WC run on CrMnAl2, (110) film, about 10 Å thick, with Cd for the outermost Al finished: computed bandgap = 0.00 eV
DFT (PBEsol) run on orthorhombic cobalt cadmium silicide Co2CdSi (Cmmm) (remark: doubtful: it relaxed to a cell whose proportions differ from the given one's by over 8%) finished: bulk modulus K = 180 GPa